Simulation summary

Compound; Space group; Case; Method; Result
white tin (Sn); -; (110) biaxial strain, ε_∥ = +2%, ε_⊥ = 0; r2SCAN meta-GGA; "mean nearest-neighbour distance 3.073 Å; shortest Sn–X distance (X in the first shell) 3.073 Å; longest Sn bond length in the first coordination shell 3.270 Å"
TiZrVSe₆; R3, #146; using the TiZrSnSe₆ cell parameters; r2SCAN+rVV10; "mean nearest-neighbour distance 2.594 Å; mean distance d_avg of the 6 nearest atoms from the V site 2.580 Å"
rhombohedral BaBiO₃; R3̄, #148; +1.6% strain along the [0001] axis, no transverse cell relaxation; r2SCAN meta-GGA; "mean nearest-neighbour distance 2.273 Å; shortest O–X distance (X in the first shell) 2.135 Å; longest O bond length in the first coordination shell 2.307 Å"
In₃B₂As₄Sb; R3m, #160; using the Ga₃B₂As₄Sb cell parameters; r2SCAN meta-GGA; "mean nearest-neighbour distance 2.251 Å; mean distance d_avg of the 4 nearest atoms from the In site 2.498 Å"
B2 CoAl; -; (111) biaxial strain, ε_∥ = +3%, ε_⊥ = 0; r2SCAN meta-GGA; "mean nearest-neighbour distance 2.445 Å; shortest Co–X distance (X in the first shell) 2.445 Å; longest Co bond length in the first coordination shell 2.510 Å"
Ir₃CuAl₄; P4/mmm, #123; using the Co₃CuAl₄ cell parameters; r2SCAN meta-GGA; "mean nearest-neighbour distance 2.466 Å; mean distance d_avg of the 8 nearest atoms from the Ir site 2.492 Å"
LaMg₂Zn₂; I4/mmm, #139; using the SrMg₂Zn₂ cell parameters; r2SCAN meta-GGA; "mean nearest-neighbour distance 2.820 Å; mean distance d_avg of the 16 nearest atoms from the La site 3.573 Å"
IrSn₂; I4/mcm, #140; using the CoSn₂ cell parameters; r2SCAN meta-GGA; "mean nearest-neighbour distance 2.730 Å; mean distance d_avg of the 10 nearest atoms from the Ir site 2.733 Å"
BaPt2Zn2; I4/mmm; +1.12% shear strain between [100] and [001]; r2SCAN meta-GGA; "mean nearest-neighbour distance 2.735 Å; shortest Pt–X distance (X in the first shell) 2.578 Å; longest Pt bond length in the first coordination shell 2.720 Å"
SrCaRh4Sn4; Cmmm; +3% uniaxial strain along [001], other dimensions held; r2SCAN meta-GGA; "mean nearest-neighbour distance 2.780 Å; shortest Sn–X distance (X in the first shell) 2.607 Å; longest Sn bond length in the first coordination shell 2.988 Å"
CdZn₃O₄; R3m, #160; using the MgZn₃O₄ cell parameters; r2SCAN meta-GGA; "mean nearest-neighbour distance 1.935 Å; mean distance d_avg of the 4 nearest atoms from the Cd site 2.108 Å"
PoGa2S4; I4/m; +3.6% biaxial strain in the (001) plane, other dimensions held; r2SCAN meta-GGA; "mean nearest-neighbour distance 2.370 Å; shortest S–X distance (X in the first shell) 2.301 Å; longest S bond length in the first coordination shell 2.301 Å"
MgFe₂SiP; I4mm, #107; using the CdFe₂SiP cell parameters; r2SCAN meta-GGA; "mean nearest-neighbour distance 2.355 Å; mean distance d_avg of the 18 nearest atoms from the Mg site 3.015 Å"
HgTe; F-43m; +2.4% biaxial strain in the (001) plane, other dimensions held; r2SCAN meta-GGA; "mean nearest-neighbour distance 2.894 Å; shortest Te–X distance (X in the first shell) 2.894 Å; longest Te bond length in the first coordination shell 2.894 Å"
chalcopyrite CuAlTe₂; -; (100) biaxial strain, ε_∥ = +3%, ε_⊥ = 0; HSE06 hybrid DFT; "mean nearest-neighbour distance 2.669 Å; shortest Te–X distance (X in the first shell) 2.666 Å; longest Te bond length in the first coordination shell 2.677 Å"
Y₃PtZn₂; P3̄m1, #164; using the Sc₃PtZn₂ cell parameters; r2SCAN meta-GGA; "mean nearest-neighbour distance 2.818 Å; mean first-shell distance at the Y site 3.008 Å"